First-principles data

r²SCAN+rVV10 predicts that the etch step (*O)SiF3 + HCOOH(g) → *OH + SiF3(OCHO)(g) (HCOOH breaking the last Si-O back bond; once the site has reacted with 2 HF) on low-cristobalite SiO2(101) carrying 4.9 single silanol (≡Si–OH) sites per nm² (1.63 nm² cell) has a length of the newly formed O–H bond in the product of 0.96 Å.